First-principles data

GeO2, doped with 10^19 cm⁻³ Ga, grown at 800 °C with anion share 1 and 10^−5 bar of hydrogen, annealed at 750 °C; VASP (PBEsol with hybrid band edges) (remark: hydrogen from H2 or its compound with the anion, whichever gives it the lower chemical potential); electronic chemical potential μ_e at T = 300 K 0.614 eV; acceptor level E_A 0.178 eV; log10 of the solid solubility limit in atoms/cm³ 17.24; dopant supersaturation 0.395 eV
KErBr4 (space group P2/c); DFT-HSE06 (remark: 4f levels left out); theoretical band-gap energy 5.58 eV
orthorhombic Ir2Rh3CoP3 (space group Pmmm); DFT-r2SCAN; mass per unit volume 11.44 g/cc; energy above the lowest-energy combination of other phases 24 meV atom⁻¹; E_coh 5.69 eV/atom; D(E_F) 0.32 per eV per atom
hexagonal Ni7B3 (space group P63mc); DFT-r2SCAN; E_f -0.25 eV/atom